Calculated properties

PtSSe over HfS2 (Se, Pt and S planes from the bottom up) under AbC AcB-to-AbC BaC sliding, bottom-up stacking notation, uppercase anions, strained into a commensurate 1×1 cell
functional: DFT-LDA
remark: not checked against measurements
maximum interlayer shear stress for sliding out of AbC AcB stacking: 470 MPa

bilayer of GaSe-type GaInS2 (S-Ga-In-S from the bottom) on GaSe-type GaInS2 (S-In-Ga-S from the bottom) sliding from AbbA BccB to AbbA CaaC stacking, atomic planes listed from the bottom, A/B/C for anions and a/b/c for cations
functional: r2SCAN+rVV10
remark: not checked against measurements; the shear stress is rough
peak interlayer shear stress τ_max: 341 MPa